1. face-centered cubic cobalt metal, (110) surface, 8.7 Å film: SevenNet-0 (machine-learned potential) surface formation energy 2.2 J/m^2; vs lab value: Co (Fm-3m): mean surface energy 2.282 J/m² (high temperature, near melting point)
2. pilsenite (Bi4Te3) (space group R-3m), (11-20) surface, 4.4 Å film: PBEsol surface formation energy 0.4 J/m^2